Simulation summary

Task: estimate the PBE+U result for GdAg3Ga6Al [R-3c].
Answer: net magnetic moment μ 0.00 μB per atom

Task: estimate the RPBE result for PtCo3SiS2 [R-3m].
Answer: net magnetic moment μ 0.34 μB per atom